## PdInNiSn2 (space group P3m1)
HSE06 results
density of states within about 0.2 eV of the Fermi level: 0.356 states/eV per atom

## Sc2InAlN4 (space group P2/m)
PBEsol results
remark: doubtful: two programs disagree under PBEsol
hole mass (harmonic mean over directions): 0.842 m_e

## Na2H4O2BrI (space group Pmm2)
PBEsol results
bulk modulus: 18 GPa

## TiZnRhGa (space group I-4m2)
HSE06 results
volume: 14.2 Å³ per atom

## Zr2CrAu (space group Fm-3m)
PET-OMat-S (machine-learned potential) results
formation energy: -0.10 eV per atom

## Cs4Sr4P2BiAs (space group I4mm)
LDA results
energy of mixing from Cs2Sr2PAs and Cs2Sr2PBi in the P4mm structure: 3.287 meV/atom

## Y2BiO2 (space group I4/mmm), uniaxially strained by +4.5% along [100], zero transverse strain
r2SCAN results
lowest optical phonon at the zone centre (negative if imaginary): 46.73 cm⁻¹

## SnCGeSi5 (space group Pmm2), [001]–[010] shear strain: +2.25%
r2SCAN results
remark: without LO-TO splitting
highest zone-center phonon frequency: 672 cm⁻¹

## AlSc2In (space group P4/mmm)
PBEsol results
remark: doubtful: differences from other cells or methods may come from unequal k-meshes, smearings or other settings
lowest optical phonon at the zone centre (negative if imaginary): 130.4 cm⁻¹

## Ca2ZnNi2 (space group Immm), -0.8% biaxial strain in the (100) plane
HSEsol results
lowest optical phonon at the zone centre (negative if imaginary): 113.2 cm⁻¹

## ordered CdBr1.5Cl1.5 (space group C2)
WC results
mean electron effective mass: 1.16 electron masses

## NbOClBr2 (space group C2)
HSE06+D3(BJ) results
remark: without LO-TO splitting
highest zone-center phonon frequency: 696 cm⁻¹

## ordered W0.5Mo0.5Te2 (space group Cmm2)
PBEsol+DMFT results
calculated band gap: 0.94 eV

## Zr2Cu2GeSiAs2 (space group P-4m2)
PET-MAD-S 1.6 (machine-learned potential) results
volume: 16.5 Å³ per atom

## LaMg6In2 (space group P4/mmm)
HSE06 results
formation energy: -0.22 eV per atom

## Ga3AlP2As2 (space group Pmm2)
r2SCAN+D3(BJ) results
calculated smallest direct gap: 1.729 eV

## SrCu2O3 (space group Cmmm), P = 15 GPa
r2SCAN results
density of states within about 0.4 eV of the Fermi level: 0.287 states/eV per atom
highest zone-centre vibration of the computed cell: 668.2 cm⁻¹

## Bi2In2S5O (space group P1), (010)-plane biaxial strain: -1.5%
r2SCAN results
remark: without LO-TO splitting
highest zone-center phonon frequency: 474 cm⁻¹

## V8NiPd3 (space group C2/m)
r2SCAN results
density of states within about 0.4 eV of the Fermi level: 0.999 states/eV per atom
highest zone-centre vibration of the computed cell: 307.7 cm⁻¹
energy of mixing from V2Pd and V2Ni in the Fmmm structure: 8.373 meV/atom

## ScSb3Se4Te2 (space group Cm)
mTASK results
calculated smallest direct gap: 1.354 eV

## In3GaP3Sb (space group R3m)
HSE06 results
calculated smallest direct gap: 0.745 eV

## Ti4WRu (space group P4/mmm)
PBEsol results
formation energy: -0.22 eV per atom

## RbSrCaO6I (space group R3)
PBEsol+D3(BJ) results
calculated smallest direct gap: 3.026 eV

## Cs3CuF6 (space group P-1), P = 4 GPa
HLE17 results
largest spin moment on one atom: 0.988 μB

## RhAg4 (space group I4/m), +2.4% uniaxial strain along [001]
HSE06 results
calculated band gap: 0.00 eV

## SrCaZn (space group P4/nmm)
AM05 results
formation energy: -0.05 eV per atom

## ordered SnS1.5Se0.5 (space group Imm2)
r2SCAN results
formation energy: -0.49 eV per atom

## strontium monotelluride (space group P6_3/mmc), P = 6 GPa
r2SCAN results
lowest optical phonon at the zone centre (negative if imaginary): 98.26 cm⁻¹

## ScSeH (space group P-6m2)
HSE06 results
bulk modulus: 100 GPa

## Ba2PdCuSb2 (space group P-6m2)
r2SCAN results
remark: doubtful
resistivity at 300 K: 26.9 μΩ cm

## lithium silicofluoride (space group P-31m)
r2SCAN results
static dielectric constant: 6.8

## GaAlN2 (space group Cm)
r2SCAN results
density: 4.755 g/cm³
mean distance to the nearest neighbour: 1.902 Å
lattice constant a: 11.54 Å
lattice constant b: 3.145 Å
lattice constant c: 5.441 Å
β of the conventional cell: 118.1 °